Simulation summary

According to DFT-r2SCAN, dolomite-type SrSnB2O6 has an electronic permittivity of 3.01, an ionic permittivity of 5.90, a refractive index of 1.74, a birefringence of 0.118, a reflectance below the gap of 0.072 and an electronic polarisability of 11.4 Å³ per formula unit.
According to DFT-HSE06, orthorhombic Y2CaO4 (Cmcm, orthorhombic) has an electronic permittivity of 3.65, a refractive index of 1.91, a birefringence of 0.076, a reflectance below the gap of 0.098 and an electronic polarisability of 11.0 Å³ per formula unit.
At the r2SCAN and r2SCAN+rVV10 level, orthorhombic InYTe3 (Ama2, orthorhombic) shows an electronic permittivity of 7.64, an ionic permittivity of 4.34, a refractive index of 2.76, a birefringence of 0.470, a reflectance below the gap of 0.220 and an electronic polarisability of 31.0 Å³ per formula unit.
At the DFT-HSE06 level, orthorhombic PdSr2O3 (Immm, orthorhombic) shows an electronic permittivity of 4.49, a refractive index of 2.12, a birefringence of 0.200, a reflectance below the gap of 0.129 and an electronic polarisability of 11.6 Å³ per formula unit.
According to DFT-HSE06, monoclinic AgOCN (P21/m, monoclinic) has an electronic permittivity of 3.28, a refractive index of 1.81, a birefringence of 0.343, a reflectance below the gap of 0.083 and an electronic polarisability of 5.78 Å³ per formula unit.
At the r2SCAN and PBEsol+U level, trigonal Mn2CaP2 (P-3m1, trigonal) shows an electronic permittivity of 10.2, an ionic permittivity of 4.71, a refractive index of 3.19, a birefringence of 0.035, a reflectance below the gap of 0.274 and an electronic polarisability of 17.5 Å³ per formula unit.
According to DFT-HSE06, Nd2Tc2O7 (Fd-3m) has an electronic permittivity of 5.35, a refractive index of 2.31, a birefringence of 0.000, a reflectance below the gap of 0.157 and an electronic polarisability of 20.2 Å³ per formula unit.
According to DFT-HSE06, LaSF (P63/mmc) has an electronic permittivity of 4.93, a refractive index of 2.22, a birefringence of 0.041, a reflectance below the gap of 0.144 and an electronic polarisability of 7.98 Å³ per formula unit. Measurements on LaSF (tetragonal, PbFCl type, P4/nmm) find a refractive index of 2.06 (least principal value, immersion).